{"formula": "SrLa3Mn4O12", "sg": "Im-3m", "xc": "r2SCAN+U", "O 2p PDOS per atom integrated over occupied states": 5.0, "mean energy of the filled oxygen 2p states measured from the Fermi level [eV]": -4.21}
{"formula": "Mn5 Sc1 Ta4", "sg": "P4/mmm", "xc": "DFT (r2SCAN)", "Sc 3d PDOS per atom integrated over occupied states": 2.0, "mean energy of the filled scandium 3d states measured from the Fermi level [eV]": -1.31, "Ta 5d PDOS per atom integrated over occupied states": 4.0, "mean energy of the filled tantalum 5d states measured from the Fermi level [eV]": -2.85, "Mn 3d PDOS per atom integrated over occupied states": 5.8, "mean energy of the filled manganese 3d states measured from the Fermi level [eV]": -2.27}
{"formula": "Rh5 Ti6 V1", "sg": "Immm", "xc": "DFT (r2SCAN)", "Ti 3d PDOS per atom integrated over occupied states": 2.8, "mean energy of the filled titanium 3d states measured from the Fermi level [eV]": -2.54, "V 3d PDOS per atom integrated over occupied states": 4.2, "mean energy of the filled vanadium 3d states measured from the Fermi level [eV]": -1.19, "Rh 4d PDOS per atom integrated over occupied states": 8.3, "mean energy of the filled rhodium 4d states measured from the Fermi level [eV]": -3.69}
{"formula": "Ba4 Ca5 Sr2", "sg": "C2/m", "xc": "DFT (r2SCAN)", "Ba 5p PDOS per atom integrated over occupied states": 6.0, "mean energy of the filled barium 5p states measured from the Fermi level [eV]": -14.67}